Task: estimate the DFT (PBE) result for the (100) surface of HfTiN (Pmn21) (6.2 Å film) (remark: doubtful: it includes the strain energy of another functional's geometry).
Answer: γ_surf 2.41 J m⁻²

Task: estimate the r2SCAN meta-GGA result for a neutral Hf interstitial in ThHf2O6 (P-31m) (27-atom cell).
Answer: maximum host-atom displacement Δr_max 0.280 Å

Experimentally, SiO2 (P3221) has a band gap of 9.0 eV (quartz, approximate).
Q: What does r2SCAN+D3(BJ)-ATM give for quartz (SiO2) (P3221, No. 154)?
A: The calculated largest energy gap near the Fermi level is 6.322 eV and the calculated E_LUMO − E_HOMO is 6.322 eV.

Task: estimate the PET-OMat-S (machine-learned potential) result for a (001) slab of RuNi2Si6 (ruthenium nickel silicide) (Immm, No. 71) (17.5-Å-thick slab).
Answer: γ_surf 1.45 J m⁻²

Q: What does WC give for Mo (Im-3m, No. 229)?
A: The density of states within about 0.2 eV of the Fermi energy is 0.625 states/eV per atom and the average Fermi velocity is 7.858 10⁵ m/s.

Task: estimate the r2SCAN meta-GGA result for ordered CdSe0.25S0.75 (P-43m, No. 215).
Answer: calculated E_g 1.36 eV

Q: What does DFT (PBEsol) give for FeW3 intermetallic (Fm-3m, No. 225)?
A: The ρ_calc is 17.26 g/cm³, the average nearest-neighbor distance is 2.667 Å, the a is 6.160 Å, the average distance between W and its 8 nearest neighbours is 2.667 Å and the average distance between Fe and its 8 nearest neighbours is 2.667 Å.

Q: What does DFT (PBE) give for ordered In0.5Al1.5O3 (R3, No. 146)?
A: The hole effective mass (harmonic mean over directions) is 2.125 m_e.

Q: What does PBE+D3(BJ) give for neutral V_{S} (site 2 of 7) in ordered W0.25Mo0.75S1.75Se0.25 (P3m1, No. 156) (48 atoms per supercell)?
A: The average outward movement of the atoms coordinating the defect site is -0.045 Å and the maximum host-atom displacement Δr_max is 0.050 Å.

Task: estimate the DFT (PBEsol) result for a (100) thin film of LaNi2Si2 (lanthanum nickel silicide) (slab thickness of about 8 Å, indexed in the ordered cell, La atoms nearest the surface replaced with Ca) (remark: doubtful).
Answer: density of states within about 0.2 eV of the Fermi energy 0.538 states/eV per atom

Q: What does revTPSS give for a (010) thin film of GaAl2N3 (gallium aluminum nitride) (approx. thickness: 14 Å, orientation: {110} (parent cubic basis), substitution: In for outermost Al)?
A: The calculated E_g is 0.33 eV.

Q: What does DFT (PBEsol) give for a (110) slab of CoPt2Cu intermetallic (Pmmm, No. 47) (6.5-Å-thick slab)?
A: The magnetic moment is 0.66 μ_B/atom.

Task: estimate the r2SCAN meta-GGA result for Ga_{Ti} in TiO2 (titanium oxide) (Fd-3m, No. 227) (1 in every 8 substituted).
Answer: a 8.364 Å, doped-site bond distance d_avg, averaged over the 4 nearest neighbours 1.825 Å and volumetric strain based on volume per atom 0.142 %

Q: What does DFT-LDA give for Mo substituting for V in SbVS4 (P-6m2) (1 in 4) (remark: doubtful: it includes the strain energy of another functional's geometry)?
A: The ΔE_sub is 0.07 eV.

Task: estimate the r2SCAN meta-GGA result for a (11-20) slab of 3R-LaCuO2 (3.9-Å-thick slab).
Answer: electron affinity χ 1.51 eV

Task: estimate the DFT (PBE) result for C_{N} in Cu2NF (P-4m2, No. 115) (1 in every 8 substituted).
Answer: density of states within about 0.4 eV of the Fermi energy 0.330 states/eV per atom

Q: What does PBE+D4 give for neutral V_{N} in willemite-II Si3N4 (28-atom supercell, N-rich conditions)?
A: The formation energy is 5.52 eV.

When HgTe (F-43m) is measured, the electron affinity is 5.5 eV.
Task: estimate the HSE06 hybrid DFT result for the (11-20) surface of wurtzite HgTe (P63mc) (6.9 Å film).
Answer: electron affinity χ 3.77 eV

Q: What does r2SCAN meta-GGA give for Co_{Ni} (14-fold site) in Mg3Ni20B6 (magnesium nickel boride) (Fm-3m, No. 225) (1 in every 20 substituted) (remark: doubtful: it includes the strain energy of another functional's geometry)?
A: The ΔE_sub is 0.31 eV.

Q: What does DFT (PBE) give for Ta_{Nb} in NbSiC2 (P63mc, No. 186) (1 in every 8 substituted)?
A: The ΔE_sub is -0.08 eV.

Task: estimate the DFT (PBE) result for LuRu2Si2 (lutetium ruthenium silicide) (I4/mmm, No. 139).
Answer: calculated E_g 0.00 eV

Q: What does DFT (PBE) give for a (010) slab of TaWMo intermetallic (Fmm2, No. 42) (11.5-Å-thick slab)?
A: The workfunction is 4.65 eV.

Q: What does GFN1-xTB (tight binding) give for Se_{P} (site 3 of 5) in GaB4P5 (Cm, No. 8) (1 in every 15 substituted)?
A: The calculated largest energy gap near the Fermi level is 0.525 eV and the calculated E_LUMO − E_HOMO is 0.000 eV.

Q: What does DFT (PBE) give for ordered CuIn0.5Al0.5O2 (C2/m, No. 12)?
A: The VRH shear modulus G is 52.56 GPa, the Young's modulus (Voigt–Reuss–Hill average) is 140.0 GPa and the ν_VRH is 0.332.